Calculated properties

α-cristobalite SiO2(101) with 4.9 single silanols per nm², band of the bend of OH bonded to Si (mixed with the Si-O stretch of OH bonded to Si; motion of the slab's own bonds; 2 modes per cell) at the reacting site after the step O-HfI3* + H → O-HfI2* + HI (earlier: HfI4 binds at O-H and loses I as HI), 1.6 nm² cell
functional: rev-vdW-DF2
remark: such values missed their lab check in r2SCAN+rVV10; the product may have lower forms
harmonic wavenumber (intensity-weighted mean): 893 cm-1

polar orthorhombic HfO2 in Pca2_1, Si_Hf-C_O associate, charge +2, at a 4-fold site of O, C1 symmetry, local vibrational mode: the highest of 3, shared by the defect's C and Si
functional: PBEsol at r2SCAN's lattice
remark: its lab check passed, but had no case like this; the structure may be metastable in r2SCAN
harmonic wavenumber (96-site cell, one k-point): 944 cm-1

amorphous Si3N4 with 4.3 F and 4.3 NH per nm², band of the Si-F stretch of F bonded to Si (the higher in wavenumber of 2 such; one mode per cell), supercell cross-section 1.2 nm²
functional: r2SCAN+rVV10
remark: such values missed their lab check in r2SCAN+rVV10; one small patch, and a learned potential made the glass
harmonic wavenumber: 937 cm-1
harmonic wavenumber with D in place of H: 936 cm-1

otherwise H-terminated Si(110), band of the bend of SiH bonded to three Si (8 modes per cell) beside the reacting site before the step SiCl4(g) → SiCl3* + Cl* (at two bonded surface atoms (bare Si and bare Si)), supercell cross-section 1.3 nm²
functional: PBEsol
harmonic wavenumber (intensity-weighted mean): 589 cm-1